Computed values

crystal & case & functional & remark & Bader charge on the attacked La atom [e] & net atomic charge of the leaving O from Bader analysis [e] & net Bader charge on the reacting molecule's N [e] & net atomic charge of the transferred H from Bader analysis [e] \\
\hline
amorphous LaAlO3 & reaction La-O + NH3 → La-NH2 + H-O of one molecule with one La-O bond, at one 2.37 Å bond picked for a low product, with the attacked La bonded to 6 O, and the leaving O to 4 La at angles of 96°, 115° and 138° to the bond, in the product & r2SCAN+rVV10 & a learned potential made the glass; other bonds change too; the attacked bond doesn't fully break & 2.14 & -1.36 & -1.56 & 0.59 \\